{"formula": "hydroxylated m-HfO₂(1̄11) (2.3 terminal OH/nm², 2.3 bridging OH/nm²)", "case": "reaction Ru(tmm)(CO)3 → Ru(tmm)(CO)2* + CO (Ru(tmm)(CO)3 = tricarbonyl(trimethylenemethane)ruthenium), supercell area 1.31 nm², p_gas = 10 Pa", "xc": "transition-state theory on optB88-vdW//r2SCAN+rVV10", "remark": "r2SCAN+rVV10 missed its lab check on sticking probabilities", "activation energy of the reaction from the adsorbed state, from the local Arrhenius slope at 250 °C [eV]": 1.39, "log10(k/s⁻¹) from the adsorbed state at 250 °C": -0.3, "decadic logarithm of the reverse reaction rate constant, k in s⁻¹, at 250 °C": 10.2, "log10 of the reaction probability at 250 °C": -10.5}